| Compound | System | Method | Remark | Result |
|---|---|---|---|---|
| gaseous SrI2 | name: strontium diiodide | CCSD(T)//ωB97X-D3(BJ) | not checked against measurements | IP_vert 9.08 eV; IE_ad (rearranged cation structure) 8.27 eV; AEA 1.32 eV |
| gaseous CH3Cl | name: chloromethane | ωB97M-V//ωB97X-D3(BJ) | - | IP_vert 11.26 eV; first adiabatic ionization energy 11.11 eV |
| gaseous SnH2(iPr) | name: dihydrido(isopropyl)tin | B2GP-PLYP-D3(BJ)//ωB97X-D3(BJ) | not checked against measurements | IP_vert 7.61 eV; first adiabatic ionization energy 6.87 eV; EA_v 1.15 eV; AEA 1.76 eV; vertical electron detachment energy of the anion 2.17 eV |
| gaseous Mo(O2CH)3 | name: tris(formato)molybdenum | r2SCAN-D4//ωB97X-D3(BJ) | not checked against measurements | IP_vert 8.57 eV; first adiabatic ionization energy 7.89 eV; EA_v 0.35 eV; AEA 1.12 eV; vertical electron detachment energy of the anion 3.26 eV |
| gaseous InBr3(CO) | name: tribromo(carbonyl)indium | r2SCAN-D4//ωB97X-D3(BJ) | not checked against measurements | IP_vert 9.85 eV; first adiabatic ionization energy 9.67 eV; EA_v 0.97 eV; AEA (anion consists of loosely bound fragments) 2.30 eV; vertical detachment energy of the anion (weakly bound fragments) 3.40 eV |
| gaseous Sn(allyl)2 | name: bis(allyl)tin | ωB97M-V//ωB97X-D3(BJ) | not checked against measurements | IP_vert 7.69 eV; IE_ad (rearranged cation structure) 7.17 eV; adiabatic electron affinity (anion optimises to a rearranged structure) 0.71 eV; VDE of the anion after isomerisation 1.20 eV |
| gaseous Ge(O)H2 | name: dihydridooxogermanium | PBE0-D3(BJ)//ωB97X-D3(BJ) | - | IP_vert 9.95 eV |
| gaseous Ir(EtCp) | name: (ethylcyclopentadienyl)iridium | ωB97M-V//ωB97X-D3(BJ) | not checked against measurements | IP_vert 6.35 eV; first adiabatic ionization energy 6.19 eV; EA_v 0.93 eV; AEA 1.07 eV; vertical electron detachment energy of the anion 1.11 eV |
| gaseous Ir(C5Me5)(CO) | name: carbonyl(pentamethylcyclopentadienyl)iridium | r2SCAN-D4//ωB97X-D3(BJ) | not checked against measurements; a ground state's spin is unsure | IP_vert 6.34 eV; first adiabatic ionization energy 6.21 eV; EA_v 1.00 eV; AEA 1.33 eV |
| gaseous MoF4Cl2 | name: dichlorotetrafluoromolybdenum | B2GP-PLYP-D3(BJ)//ωB97X-D3(BJ) | not checked against measurements | IP_vert 12.26 eV; first adiabatic ionization energy 10.99 eV; EA_v 3.97 eV; AEA 4.36 eV; vertical electron detachment energy of the anion 4.50 eV |
| gaseous ZnCl(NiPr2) | name: chloro(diisopropylamido)zinc | r2SCAN-D4//ωB97X-D3(BJ) | not checked against measurements | IP_vert 7.54 eV; first adiabatic ionization energy 7.31 eV; AEA 0.48 eV; vertical electron detachment energy of the anion 1.76 eV |
| gaseous ClCN | name: cyanogen chloride | ωB97M-V//ωB97X-D3(BJ) | - | IP_vert 12.32 eV; first adiabatic ionization energy 12.10 eV; AEA 0.95 eV |
| gaseous RuOI2 | name: diiodooxoruthenium | CCSD(T)//ωB97X-D3(BJ) | not checked against measurements; a ground state's spin is unsure | IP_vert 8.73 eV; first adiabatic ionization energy 8.78 eV; AEA 3.03 eV |
| gaseous NbO(OMe) | name: methoxooxoniobium | CCSD(T)//ωB97X-D3(BJ) | not checked against measurements | IP_vert 7.10 eV; first adiabatic ionization energy 6.88 eV; EA_v 0.99 eV |
| gaseous NbO(NH2) | name: amidooxoniobium | r2SCAN-D4//ωB97X-D3(BJ) | not checked against measurements | IP_vert 7.09 eV; first adiabatic ionization energy 6.85 eV; EA_v 0.75 eV |
| gaseous Hf(NMe2)3(OEt) | name: tris(dimethylamido)(ethoxo)hafnium | PBE0-D3(BJ)//ωB97X-D3(BJ) | not checked against measurements | IP_vert 7.30 eV; first adiabatic ionization energy 6.78 eV |
| gaseous SiMe2(OH) | name: hydroxodimethylsilicon | CCSD(T)//ωB97X-D3(BJ) | not checked against measurements | IP_vert 7.38 eV; first adiabatic ionization energy 6.19 eV; EA_v 0.39 eV; AEA 0.98 eV; vertical electron detachment energy of the anion 1.55 eV |
| gaseous Co(OMe) | name: methoxocobalt | ωB97M-V//ωB97X-D3(BJ) | not checked against measurements; a ground state's spin is unsure; spin-contaminated; not a one-electron transition, so may not be a spectrum's first strong band | IP_vert 7.79 eV |
| gaseous SbFCl | name: chlorofluoroantimony | CCSD(T)//ωB97X-D3(BJ) | not checked against measurements | IP_vert 8.49 eV; first adiabatic ionization energy 8.41 eV; EA_v 1.45 eV |
| gaseous ZnCl2(SMe2) | name: dichloro(dimethyl sulfide)zinc | PBE0-D3(BJ)//ωB97X-D3(BJ) | not checked against measurements | IP_vert 9.58 eV; adiabatic ionization energy (cation is a weakly bound complex of fragments) 8.83 eV; AEA 0.64 eV; vertical electron detachment energy of the anion 1.85 eV |
| gaseous CHBr | name: bromomethylene | B2GP-PLYP-D3(BJ)//ωB97X-D3(BJ) | a ground state's spin is unsure | IP_vert 9.41 eV; first adiabatic ionization energy 8.84 eV |
| gaseous Hf(OtBu)2 | name: bis(tert-butoxo)hafnium | B2GP-PLYP-D3(BJ)//ωB97X-D3(BJ) | not checked against measurements | IP_vert 6.23 eV; first adiabatic ionization energy 5.86 eV; AEA 0.12 eV; vertical electron detachment energy of the anion 0.36 eV |
| gaseous SnBrI2 | name: bromodiiodotin | B2GP-PLYP-D3(BJ)//ωB97X-D3(BJ) | not checked against measurements | IP_vert 8.39 eV; first adiabatic ionization energy 7.82 eV; AEA 3.92 eV |
| gaseous ZnMe(OPh) | name: methyl(phenoxo)zinc | ωB97M-V//ωB97X-D3(BJ) | not checked against measurements | IP_vert 7.84 eV; first adiabatic ionization energy 7.55 eV; AEA 0.24 eV; vertical electron detachment energy of the anion 1.45 eV |